Calculated properties

- Pb1 S4 Sr2 (space group P21/m, no. 11): rev-vdW-DF2 harmonic mean of the directional hole effective masses 0.555 m_0
- Al1 Cu1 S1 Te1 (space group I212121, no. 24): DFT-LDA harmonic mean of the directional hole effective masses 0.311 m_0